- amorphous In-Ga-Zn-O (In:Ga:Zn = 1:3:6), In atom (bonded to 5 O; 3.85 Å from the defect) at an O vacancy (charge +2; the missing O was bonded to 1 Ga and 3 Zn; nearest metals Zn at 2.2 Å, Ga at 2.5 Å, Zn at 2.6 Å, Zn at 2.7 Å and Zn at 3.4 Å): r2SCAN (remark: such values missed their lab check, which had only other elements; a learned potential made the glass; the sign means little, as η is near 1) quadrupole coupling C_Q of ¹¹⁵In 197 MHz, field-gradient asymmetry η 0.94
- reaction cyclo[CH2CHCHCHCHCH]* → C6H6* + H* on Al-terminated RuAl(100): harmonic transition-state theory on rev-vdW-DF2 (remark: this method missed its lab check on barriers) log10 of the forward rate constant in s⁻¹ (200 °C) 4.9, log10 of the forward rate constant in s⁻¹ (300 °C) 6.6, log10 of the forward rate constant in s⁻¹ (400 °C) 7.8, log10 of the backward rate constant in s⁻¹ (300 °C, per site at unit coverages) 4.5